Computed values

Q: What does DFT (r2SCAN) give for A15 V₃Sb?
A: The elastic shear modulus is 85 GPa and the E-modulus is 223 GPa.